DFT results

Task: estimate the PBEsol+DMFT result for Co4FeCuSe8 in I-4m2, no. 119 (remark: not the ground state).
Answer: maximum dynamically screened moment of a d shell in the paramagnetic state 2.653 μ_B and largest instantaneous d-shell magnetic moment 2.861 μ_B

Task: estimate the r2SCAN result for a zinc substitutional on aluminum (Zn(Al)) (8-fold site) in Al3Rh2Nb in P4/mmm, no. 123 (1 in 12).
Answer: ΔE_sub 1.0 eV

Task: estimate the Stillinger-Weber (force field) result for Cd4SeSTe2 in Pm, no. 6.
Answer: shear sound speed (polycrystalline) 2.107 km s⁻¹ and θD from the mean sound velocity 225.0 K

Task: estimate the r2SCAN+D3(BJ) result for a sodium substitutional on cadmium (Na(Cd)) in CdGeP2 chalcopyrite (1 in 10).
Answer: ΔE_sub 1.0 eV

Task: estimate the PBEsol result for an arsenic substitutional on tin (As(Sn)) in tetragonal rutile SnO2 (1 in 8) (remark: doubtful).
Answer: calculated largest spacing between adjacent energy levels near the Fermi level 0.632 eV
In the lab, SnO2 (P42/mnm) shows a band gap of 3.6 eV (n-type).

Task: estimate the HSE06 result for the (100) surface plane of SmSF in P4/nmm, no. 129 (3.9 Å film).
Answer: largest atomic spin magnetic moment 4.966 μ_B

Q: What does CAM-B3LYP give for a molybdenum substitutional on tantalum (Mo(Ta)) in TaLaCa2O6 in R-3, no. 148 (1 in 7) (remark: doubtful)?
A: The calculated largest spacing between adjacent energy levels near the Fermi level is 5.266 eV.

Q: What does r2SCAN give for a gold substitutional on zinc (Au(Zn)) in GaZnY in P63mc, no. 186 (1 in 8)?
A: The a-axis length is 4.386 Å, the cell length c is 7.249 Å, the mean distance between the dopant and its 3 nearest neighbours is 2.627 Å and the volume change per atom is 0.902 %.

Q: What does r2SCAN give for AgBa2 in P-3m1, no. 164?
A: The volume is 53 Å3/atom.

Q: What does optB88-vdW give for a neutral B interstitial in Ti2Hf2MoC5 in R-3m (40-atom cell)?
A: The density of states within about 0.4 eV of the Fermi energy is 0.281 states/eV per atom.

Q: What does HISS give for the (010) surface plane of NbBiBa2O6 in C2/m, no. 12 (6.0 Å film) (remark: doubtful: it includes the strain energy of another functional's geometry)?
A: The specific surface energy is 0.4 J m-2.

Task: estimate the HSE06 result for neutral interstitial sodium (Na(i)) in Pb2NaCsBr6 in R3, no. 146 (30-atom cell) (remark: doubtful).
Answer: net spin magnetic moment per cell 0.500 μ_B and largest atomic spin magnetic moment 0.046 μ_B

Q: What does r2SCAN+rVV10 give for Mn2ReCdGe2 in Cccm?
A: The density of states within about 0.4 eV of the Fermi energy is 0.452 states/eV per atom, the spin polarization near the Fermi level is -40.07 %, the largest atomic spin magnetic moment is 3.555 μ_B and the mixing energy relative to Mn3CdGe2 and Re3CdGe2 in the P6/mmm structure is -33.52 meV/atom.

Task: estimate the HSE06 result for the (110) surface plane of AlRu4Ti5 in P4/mmm, no. 123 (4.3 Å film) (remark: doubtful: it includes the strain energy of another functional's geometry).
Answer: specific surface energy 2.4 J m-2

Q: What does SevenNet-0+D3(BJ) (machine-learned potential) give for neutral interstitial zirconium (Zr(i)) in ZrHf3O8 in Pmm2, no. 25 (24-atom cell, from the pure elements)?
A: The formation energy is 5.1 eV.

Task: estimate the r2SCAN+rVV10 result for a neutral molybdenum-site vacancy (V(Mo)) in Co2MnMo in P4/mmm, no. 123 (32-atom cell) (remark: doubtful).
Answer: density of states within about 0.4 eV of the Fermi energy 0.840 states/eV per atom, spin polarization near the Fermi level -13.99 %, net spin magnetic moment per cell 19.62 μ_B and largest atomic spin magnetic moment 3.363 μ_B

Task: estimate the HSE06 result for Pb substituting for Sb (3-fold site) in a sheet of Sc2Sb2Se3Te3 (25% Pb) (remark: doubtful).
Answer: workfunction 5.4 eV

Q: What does PBEsol+D3(BJ) give for the (100) surface plane of KBH4 in P42/nmc, no. 137 (11.6 Å film)?
A: The valence band maximum below the vacuum level is 6.4 eV.

Q: What does HSE06 give for In substituting for Sn in La3Ir2PtSn3 in P31m (1 in 9) (remark: doubtful: it includes the strain energy of another functional's geometry)?
A: The ΔE_sub is 0.4 eV.

Q: What does PBEsol give for CaB2SiO6 in R-3, no. 148?
A: The formation energy is -2.8 eV/atom.

Q: What does r2SCAN+D3(BJ) give for GaZn2Rh in P63/mmc, no. 194?
A: The density of states within about 0.2 eV of the Fermi energy is 0.431 states/eV per atom.

Q: What does PBEsol give for the (100) surface plane of NiNbGe in Pnma, no. 62 (6.2 Å film)?
A: The specific surface energy is 2.8 J m-2.

Task: estimate the MVS result for GaIn5Ca2 in I4/mmm, no. 139.
Answer: density of states within about 0.4 eV of the Fermi energy 0.425 states/eV per atom

Task: estimate the PBEsol result for the (101) surface plane of Cu2AgAu3 in P4/mmm, no. 123 (10.9 Å film).
Answer: specific surface energy 1.3 J m-2

Q: What does AM05+U give for MnRb2I6 in Fm-3m, no. 225?
A: The magnetization M is 0.4 μB per atom.

Task: estimate the PBEsol result for Ta2IrRu5Si4 in I4/mmm.
Answer: shear sound speed (polycrystalline) 3.050 km s⁻¹ and θD from the mean sound velocity 428.0 K

Q: What does PBEsol+SOC give for the (010) surface plane of CoTiSi in P21/m, no. 11 (3.6 Å film)?
A: The specific surface energy is 2.6 J m-2.

Q: What does PBEsol give for a neutral gold-site vacancy (V(Au)) (site 2 of 2) in AuKCl4 in P21/c, no. 14 (24-atom cell, from the pure elements)?
A: The formation energy is 2.6 eV.

Task: estimate the r2SCAN result for Ca2HfPbO6 in P21/c (remark: doubtful).
Answer: directionally averaged hole effective mass (harmonic mean) 1.201 m₀

Q: What does r2SCAN give for a neutral Ti-on-Nb antisite (4-fold site) in ZnTiNb2O8 in P2 (24-atom cell)?
A: The mean outward relaxation of the nearest neighbours around the defect is -0.021 Å and the largest host-atom relaxation distance is 0.093 Å.

Q: What does r2SCAN give for the (100) surface plane of Rh2CeB2C in I4/mmm, no. 139 (5.7 Å film) (remark: doubtful: the average over energy may be far from the value at the Fermi level itself, and can even change the other way)?
A: The density of states within about 0.2 eV of the Fermi energy is 1.495 states/eV per atom.

Task: estimate the r2SCAN+rVV10 result for a neutral Ti-on-Zr antisite (site 1 of 2) in Zr2TiRuN4 in P21/m (32-atom cell).
Answer: density of states within about 0.4 eV of the Fermi energy 0.257 states/eV per atom